First-principles data

Q: What does optB88-vdW give for 4H-Ag (P63/mmc)?
A: The lowest zone-center optical phonon frequency (negative if imaginary) is 41.14 cm^-1.

Q: What does PBEsol give for VAu₃Se₄ (P4̄3m, no. 215)?
A: The lowest zone-center optical phonon frequency (negative if imaginary) is 32.09 cm^-1 and the signed birefringence (nε − nω) is 0.000.

Q: What does r2SCAN give for RbCsBr₂F₂ (I4mm, no. 107) (at 2 GPa)?
A: The lowest zone-center optical phonon frequency (negative if imaginary) is 31.99 cm^-1, the average high-frequency dielectric constant is 2.848, the n∞ (orientational average) is 1.688 and the signed birefringence (nε − nω) is 0.406.

Q: What does Stillinger-Weber (force field) give for Zn₃Hg₂S₃Se₂ (R3m, no. 160)?
A: The lowest zone-center optical phonon frequency (negative if imaginary) is 33.08 cm^-1.